Computed values

cubic cobalt(II,III) oxide (Fd-3m), calculated at 300 K by r2SCAN+U => κ_lat 67 W/m·K, lattice thermal conductivity κl in the absence of isotopic disorder 67 W/m·K, lattice thermal conductivity κL for 100 nm grains 26 W/m·K, phonon thermal diffusivity Dph 22 mm²/s, CV per unit volume 3.04 MJ/(m³ K), mode-heat-capacity-weighted average anharmonic linewidth as a percentage of frequency 0.32; vs lab value: thermal conductivity 12.8 W/(m K)
monoclinic Sn3S4 (C2/m) by r2SCAN+rVV10 => ΔE_hull 90 meV per atom, cohesive energy Ec 3.68 eV atom⁻¹, mass density 4.75 g cm⁻³, DFT+SOC formation energy -0.424 eV atom⁻¹